Calculated properties

We ran GGA-PBEsol on Rh3Co in Pm-3m, #221 (-0.75% uniaxial deformation along [110]) and found that its orbital moment m_orb of the most strongly magnetic element is 0.085 Bohr magnetons, its E(ε) − E(0) is 1.004 meV per atom and its uniaxial stress (tension positive) is -2.999 GPa.
When Mn2CoIn in F-43m, #216 (under biaxial strain of +3.6% in the (001) plane, other dimensions fixed) is calculated with GGA-PBEsol (remark: doubtful), the orbital moment m_orb of the most strongly magnetic element is 0.016 Bohr magnetons, the E(ε) − E(0) is 25.91 meV per atom and the half-trace of the in-plane stress tensor (compression negative) is 7.574 GPa.
When MnCr3Te4 in P-42m, #111 is calculated with DFT-LDA, the orbital moment m_orb of the most strongly magnetic element is 0.050 Bohr magnetons, the Voigt-Reuss-Hill Poisson ratio ν_VRH is 0.413, the longitudinal acoustic velocity (polycrystalline average) is 2.298 km s⁻¹, the shear sound speed (polycrystalline) is 0.887 km s⁻¹ and the Debye temperature (elastic) is 104.8 K.
When L12 Fe3Ge (+2% uniaxial deformation along [001]) is calculated with GGA-PBEsol, the orbital moment m_orb of the most strongly magnetic element is 0.057 Bohr magnetons, the E(ε) − E(0) is 1.411 meV per atom and the uniaxial stress (tension positive) is 2.240 GPa.
When Fe3Ni in Cmmm, #65 is calculated with GGA-PBEsol, the orbital moment m_orb of the most strongly magnetic element is 0.046 Bohr magnetons.
We ran DFT-LDA on CoCu2 in P-3m1, #164 and found that its orbital moment m_orb of the most strongly magnetic element is 0.074 Bohr magnetons.
We ran GGA-PBEsol on FeB in Cmcm (+1.5% uniaxial strain along [010]) and found that its orbital moment m_orb of the most strongly magnetic element is 0.027 Bohr magnetons, its E(ε) − E(0) is 1.889 meV per atom and its uniaxial stress (tension positive) is 4.971 GPa.
When FeCo2Ge in P4/mmm, #123 (-0.8% biaxial strain parallel to (001)) is calculated with GGA-PBEsol, the orbital moment m_orb of the most strongly magnetic element is 0.067 Bohr magnetons, the E(ε) − E(0) is 0.673 meV per atom and the half-trace of the in-plane stress tensor (compression negative) is -0.761 GPa.
When Mn2FeSn in P4/mmm, #123 is calculated with GGA-PBEsol, the orbital moment m_orb of the most strongly magnetic element is 0.022 Bohr magnetons.
We ran r²SCAN on MnTeS2 in R-3m, #166 (under biaxial strain of +2% in the (0001) plane, other dimensions fixed) (remark: doubtful) and found that its orbital moment m_orb of the most strongly magnetic element is 0.003 Bohr magnetons, its E(ε) − E(0) is 6.649 meV per atom and its half-trace of the in-plane stress tensor (compression negative) is 2.267 GPa.
We ran GGA-PBEsol on CoNi3 in I4/mmm and found that its orbital moment m_orb of the most strongly magnetic element is 0.078 Bohr magnetons, its isotropic shear modulus μ (Hill approximation) is 117.9 GPa, its E_VRH is 302.8 GPa, its stiffness matrix element C11 is 327.6 GPa, its stiffness matrix element C12 is 189.1 GPa and its stiffness matrix element C13 is 185.1 GPa.
We ran r²SCAN on Fe3Al in Fm-3m (+1.5% uniaxial strain along [110], other dimensions held) (remark: doubtful) and found that its orbital moment m_orb of the most strongly magnetic element is 0.064 Bohr magnetons, its E(ε) − E(0) is 1.510 meV per atom and its uniaxial stress (tension positive) is 3.134 GPa.
When Mn3Ge in Pm-3m, #221 (under uniaxial strain of +3% in the [001] direction, other dimensions fixed) is calculated with WC, the orbital moment m_orb of the most strongly magnetic element is 0.021 Bohr magnetons, the E(ε) − E(0) is 7.794 meV per atom and the uniaxial stress (tension positive) is 6.787 GPa.
When Zr2Co3NiSi4 in P-4m2, #115 is calculated with r²SCAN (remark: doubtful), the orbital moment m_orb of the most strongly magnetic element is 0.013 Bohr magnetons.
We ran DFT-LDA on bcc iron (+3% biaxial strain parallel to (110)) and found that its orbital moment m_orb of the most strongly magnetic element is 0.059 Bohr magnetons, its E(ε) − E(0) is 24.39 meV per atom and its half-trace of the in-plane stress tensor (compression negative) is 11.66 GPa.
We ran DFT-LDA on MnFe2Ni in P4/mmm, #123 (remark: doubtful) and found that its orbital moment m_orb of the most strongly magnetic element is 0.042 Bohr magnetons.
We ran DFT-LDA on CoNi2Ga in P4/mmm, #123 and found that its orbital moment m_orb of the most strongly magnetic element is 0.059 Bohr magnetons.
We ran GGA-PBEsol on FeRh3Al2 in P4/mmm, #123 and found that its orbital moment m_orb of the most strongly magnetic element is 0.050 Bohr magnetons, its Voigt-Reuss-Hill Poisson ratio ν_VRH is 0.297, its longitudinal acoustic velocity (polycrystalline average) is 6.296 km s⁻¹, its shear sound speed (polycrystalline) is 3.383 km s⁻¹ and its Debye temperature (elastic) is 477.6 K.
We ran GGA-PBEsol on CoRu2Sb in Fm-3m (+3% biaxial strain in the (111) plane, other dimensions held) and found that its orbital moment m_orb of the most strongly magnetic element is 0.156 Bohr magnetons, its E(ε) − E(0) is 38.48 meV per atom and its half-trace of the in-plane stress tensor (compression negative) is 13.61 GPa.
When WPt2Co in Cmcm (at 2 GPa) is calculated with r2SCAN+rVV10 (remark: doubtful), the orbital moment m_orb of the most strongly magnetic element is 0.061 Bohr magnetons.
We ran GGA-PBEsol on MnNi3Al2 in P4/mmm, #123 and found that its orbital moment m_orb of the most strongly magnetic element is 0.012 Bohr magnetons and its Voigt-Reuss-Hill Poisson ratio ν_VRH is 0.340.
We ran rVV10 on Mn2CoGe in P4/mmm, #123 and found that its orbital moment m_orb of the most strongly magnetic element is 0.017 Bohr magnetons.
We ran GGA-PBEsol on FeAlSn in I4mm, #107 and found that its orbital moment m_orb of the most strongly magnetic element is 0.042 Bohr magnetons.
When Co3Pd5 in P4/mmm, #123 is calculated with DFT-LDA, the orbital moment m_orb of the most strongly magnetic element is 0.093 Bohr magnetons, the Voigt-Reuss-Hill Poisson ratio ν_VRH is 0.312, the longitudinal acoustic velocity (polycrystalline average) is 5.637 km s⁻¹, the shear sound speed (polycrystalline) is 2.946 km s⁻¹ and the Debye temperature (elastic) is 419.7 K.
When manganese disulfide in P-3m1, #164 (+2.4% biaxial strain parallel to (0001)) is calculated with rev-vdW-DF2, the orbital moment m_orb of the most strongly magnetic element is 0.002 Bohr magnetons, the E(ε) − E(0) is 6.961 meV per atom and the half-trace of the in-plane stress tensor (compression negative) is 3.079 GPa.
We ran GGA-PBEsol on MnFe2Al in P4/mmm, #123 (lattice fixed to that of MnFe2Ga) and found that its orbital moment m_orb of the most strongly magnetic element is 0.013 Bohr magnetons.
When MnRhCoSi in F-43m, #216 (under biaxial strain of -3% in the (001) plane, other dimensions fixed) is calculated with DFT-LDA, the orbital moment m_orb of the most strongly magnetic element is 0.033 Bohr magnetons.
When TaCo2Al in Fm-3m, #225 (+2% biaxial strain parallel to (110)) is calculated with WC, the orbital moment m_orb of the most strongly magnetic element is 0.058 Bohr magnetons, the E(ε) − E(0) is 12.32 meV per atom and the half-trace of the in-plane stress tensor (compression negative) is 7.524 GPa.
When TaNiCo2 in P4/mmm, #123 is calculated with SOGGA11, the orbital moment m_orb of the most strongly magnetic element is 0.016 Bohr magnetons.
When B2 NiMn in Pm-3m is calculated with GGA-PBEsol, the orbital moment m_orb of the most strongly magnetic element is 0.010 Bohr magnetons.
When CrCu2ZnN in P4/mmm, #123 is calculated with r²SCAN (remark: doubtful), the orbital moment m_orb of the most strongly magnetic element is -0.016 Bohr magnetons.
When CoNiCu in P3m1, #156 (pressure: 4 GPa) is calculated with DFT-LDA, the orbital moment m_orb of the most strongly magnetic element is 0.068 Bohr magnetons.